We ran LAK on r²SCAN geometries on a Ga atom (bonded to 4 O; 3.93 Å from the defect) at an O vacancy (charge +2; the missing O was bonded to 2 In, 1 Ga and 1 Zn; nearest metals Ga at 2.2 Å, In at 2.3 Å, In at 2.6 Å, Zn at 3.7 Å and Zn at 3.7 Å) in InGaZnO4 (amorphous, low density, 5.53 g/cm³) (remark: such values missed their lab check; a learned potential made the glass; includes a lasting rearrangement of the glass) and found that its C_Q(⁷¹Ga) is 22.9 MHz.

When a Ga atom (with a share of the trapped electrons; neighbours O at 1.89, 1.95 and 2.02 Å; nearest metal Zn at 2.52 Å; 1.55 Å from the defect) at an O vacancy (charge 0; the missing O was bonded to 1 Ga and 3 Zn; nearest metals Zn at 1.5 Å, Ga at 1.5 Å, Zn at 2.0 Å, Zn at 2.3 Å and Zn at 3.4 Å) in amorphous In-Ga-Zn oxide (In:Ga:Zn = 1:3:6) is calculated with r²SCAN (remark: such values missed their lab check; a learned potential made the glass), the C_Q(⁷¹Ga) is -18.0 MHz and the asymmetry ηQ of the quadrupole coupling tensor is 0.40.

We ran HSE06 on r²SCAN geometries on a Ga atom (bonded to 6 O; to 5 O without the defect; 2.59 Å from the defect) at an O vacancy holding two H (charge +2; as one H on metal and a hydroxyl; the missing O was bonded to 3 In; nearest metals In at 1.8 Å, In at 2.2 Å, In at 2.3 Å, In at 3.7 Å and In at 3.7 Å) in amorphous indium-gallium oxide (3:1 In:Ga) (remark: such values missed their lab check; a learned potential made the glass) and found that its C_Q(⁷¹Ga) is 17.7 MHz.

We ran r²SCAN with semicore states on a Ga atom (bonded to 4 O at 1.80 to 1.90 Å) (the lower in coupling of 2 such) in amorphous gallium-zinc oxide (1:2 Ga:Zn) (defect-free quenched configuration #1) (remark: such values missed their lab check; a learned potential made the glass) and found that its C_Q(⁷¹Ga) is 16.7 MHz.

We ran LAK on r²SCAN geometries on a Ga atom (bonded to 4 O at 1.83 to 1.88 Å) in a-In–Ga–Zn–O with cation ratio In:Ga:Zn = 2:1:1 (defect-free quenched configuration #6) (remark: such values missed their lab check; a learned potential made the glass) and found that its C_Q(⁷¹Ga) is 18.8 MHz.

We ran LAK on r²SCAN geometries on a Ga atom (bonded to 4 O; 3.00 Å from the defect) at interstitial H (charge +1; as a hydroxyl; nearest metals Zn at 2.4 Å, Zn at 2.6 Å, Zn at 2.6 Å, Zn at 3.0 Å and Ga at 3.0 Å) in amorphous gallium-zinc oxide (1:5 Ga:Zn) (remark: such values missed their lab check; a learned potential made the glass) and found that its C_Q(⁷¹Ga) is -22.5 MHz.

When a Ga atom (bonded to 4 O; 2.83 Å from the defect) at an O vacancy holding one H (charge +1; as H on metal; the missing O was bonded to 1 In, 1 Ga and 1 Zn; nearest metals Ga at 1.8 Å, In at 2.1 Å, Zn at 2.5 Å, Ga at 2.8 Å and Zn at 3.4 Å) in a-In–Ga–Zn–O with cation ratio In:Ga:Zn = 1:2:1 is calculated with LAK on r²SCAN geometries (remark: such values missed their lab check; a learned potential made the glass), the C_Q(⁷¹Ga) is 20.6 MHz.

When a Ga atom (bonded to 4 O at 1.83 to 1.87 Å) (the 3rd highest in coupling of 3 such) in amorphous Ga2O3 (a-Ga2O3) (defect-free quenched configuration #1) is calculated with r²SCAN (remark: such values missed their lab check; a learned potential made the glass), the C_Q(⁷¹Ga) is -13.9 MHz and the asymmetry ηQ of the quadrupole coupling tensor is 0.23.

When a Ga atom (bonded to 5 O at 1.85 to 1.98 Å) in a-In–Ga–Zn–O with cation ratio In:Ga:Zn = 3:2:1 (defect-free quenched configuration #1) is calculated with r²SCAN (remark: such values missed their lab check; a learned potential made the glass), the C_Q(⁷¹Ga) is -10.4 MHz and the asymmetry ηQ of the quadrupole coupling tensor is 0.50.

When a Ga atom (bonded to 5 O; 3.94 Å from the defect) at interstitial H (charge +1; as a hydroxyl; nearest metals In at 2.5 Å, Zn at 2.7 Å, In at 2.8 Å, Ga at 2.9 Å and In at 3.1 Å) in a-In–Ga–Zn–O with cation ratio In:Ga:Zn = 2:1:2 is calculated with HSE06 on r²SCAN geometries (remark: such values missed their lab check; a learned potential made the glass), the C_Q(⁷¹Ga) is 12.5 MHz.

When a Ga atom (bonded to 4 O at 1.80 to 1.87 Å) in a-In–Ga–Zn–O with cation ratio In:Ga:Zn = 1:3:2 (defect-free quenched configuration #4) is calculated with r²SCAN with semicore states (remark: such values missed their lab check; a learned potential made the glass), the C_Q(⁷¹Ga) is -12.1 MHz.

We ran LAK on r²SCAN geometries on a Ga atom (bonded to 4 O; 2.57 Å from the defect) at interstitial H (charge +1; as a hydroxyl; nearest metals In at 2.5 Å, Ga at 2.6 Å, In at 2.7 Å, In at 2.7 Å and In at 2.8 Å) in a-In–Ga–Zn–O with cation ratio In:Ga:Zn = 3:1:1 (remark: such values missed their lab check; a learned potential made the glass) and found that its C_Q(⁷¹Ga) is -12.2 MHz.

When a Ga atom (bonded to 5 O; 3.51 Å from the defect) at an O vacancy holding one H (charge -1; as H on metal; the missing O was bonded to 1 In and 2 Ga; nearest metals In at 1.5 Å, Ga at 1.7 Å, Ga at 2.7 Å, Ga at 3.5 Å and In at 3.7 Å) in amorphous indium-gallium oxide (1:1 In:Ga) is calculated with HSE06 on r²SCAN geometries (remark: such values missed their lab check; a learned potential made the glass; metals trap two of the electrons, and in HSE06 such forms are almost never as stable as charge +1; the sign means little, as η is near 1), the C_Q(⁷¹Ga) is -13.5 MHz.

When a Ga atom (bonded to 4 O and 1 H; to 5 O without the defect; 1.93 Å from the defect) at an O vacancy holding one H (charge +1; as H on metal; the missing O was bonded to 2 In and 2 Ga; nearest metals Ga at 1.8 Å, Ga at 2.0 Å, In at 2.3 Å, In at 2.4 Å and Ga at 3.4 Å) in amorphous In-Ga-Zn oxide (In:Ga:Zn = 4:1:1) is calculated with LAK on r²SCAN geometries (remark: such values missed their lab check; a learned potential made the glass), the C_Q(⁷¹Ga) is 37.5 MHz.

We ran LAK on r²SCAN geometries on a Ga atom (bonded to 4 O; 3.80 Å from the defect) at interstitial H (charge +1; as a hydroxyl; nearest metals Ga at 2.4 Å, In at 2.7 Å, Ga at 2.8 Å, Ga at 3.0 Å and In at 3.2 Å) in amorphous In-Ga oxide (In:Ga = 2:1) (remark: such values missed their lab check; a learned potential made the glass) and found that its C_Q(⁷¹Ga) is -23.6 MHz.

When a Ga atom (bonded to 4 O; 3.99 Å from the defect) at interstitial H (charge -1; as H on metal; nearest metals Zn at 1.6 Å, Zn at 1.9 Å, Zn at 2.6 Å, Ga at 2.8 Å and Zn at 3.2 Å) in a-In–Ga–Zn–O with cation ratio In:Ga:Zn = 1:1:2 is calculated with LAK on r²SCAN geometries (remark: such values missed their lab check; a learned potential made the glass; usually not the lowest form at this charge; the sign means little, as η is near 1), the C_Q(⁷¹Ga) is 10.8 MHz.

We ran r²SCAN on a Ga atom (bonded to 5 O at 1.87 to 2.11 Å) in a-In–Ga–Zn–O with cation ratio In:Ga:Zn = 3:1:2 (defect-free quenched configuration #1) (remark: such values missed their lab check; a learned potential made the glass) and found that its C_Q(⁷¹Ga) is -14.8 MHz and its asymmetry ηQ of the quadrupole coupling tensor is 0.53.

We ran LAK on r²SCAN geometries on a Ga atom (bonded to 4 O; 2.79 Å from the defect) at interstitial H (charge +1; as a hydroxyl; nearest metals Ga at 2.3 Å, Ga at 2.4 Å, Zn at 2.4 Å, Ga at 2.7 Å and Ga at 2.8 Å) in amorphous gallium-zinc oxide (5:1 Ga:Zn) (remark: such values missed their lab check; a learned potential made the glass; the sign means little, as η is near 1) and found that its C_Q(⁷¹Ga) is -19.6 MHz.

When a Ga atom (neighbours O at 1.84, 1.93, 1.94, 1.97 and 1.99 Å; nearest metal Ga at 3.02 Å; 2.48 Å from the defect) at interstitial H (charge +1; as a hydroxyl; nearest metals Ga at 2.5 Å, Ga at 2.5 Å, Ga at 2.7 Å, Ga at 3.3 Å and Ga at 3.5 Å) in amorphous indium-gallium oxide (1:2 In:Ga) is calculated with LAK on r²SCAN geometries (remark: such values missed their lab check; a learned potential made the glass; the sign means little, as η is near 1), the C_Q(⁷¹Ga) is -11.4 MHz and the asymmetry ηQ of the quadrupole coupling tensor is 0.94.

When a Ga atom (bonded to 5 O; 2.84 Å from the defect) at interstitial H (charge -1; as a hydroxyl; nearest metals Zn at 2.3 Å, Zn at 2.4 Å, Ga at 2.7 Å, Zn at 2.7 Å and Ga at 2.7 Å) in a-In–Ga–Zn–O with cation ratio In:Ga:Zn = 2:2:1 is calculated with r²SCAN (remark: such values missed their lab check; a learned potential made the glass; the structure isn't a minimum in HSE06; metals trap two of the electrons, and in HSE06 such forms are almost never as stable as charge +1), the C_Q(⁷¹Ga) is 11.1 MHz and the asymmetry ηQ of the quadrupole coupling tensor is 0.79.

When a Ga atom (bonded to 4 O; 3.32 Å from the defect) at an O vacancy (charge 0; the missing O was bonded to 3 In and 1 Zn; nearest metals In at 1.9 Å, In at 2.2 Å, Zn at 2.3 Å, In at 2.3 Å and Zn at 3.2 Å) in a-In–Ga–Zn–O with cation ratio In:Ga:Zn = 4:2:3 is calculated with LAK on r²SCAN geometries (remark: such values missed their lab check; a learned potential made the glass; it may ionize in a larger cell), the C_Q(⁷¹Ga) is 17.8 MHz.

We ran LAK on r²SCAN geometries on a Ga atom (bonded to 4 O; 3.02 Å from the defect) at an O vacancy (charge +2; the missing O was bonded to 2 Ga and 1 Zn; nearest metals Zn at 2.6 Å, Ga at 2.9 Å, Ga at 3.0 Å, Ga at 3.1 Å and Ga at 3.2 Å) in amorphous gallium-zinc oxide (2:1 Ga:Zn) (remark: such values missed their lab check; a learned potential made the glass) and found that its C_Q(⁷¹Ga) is 22.7 MHz.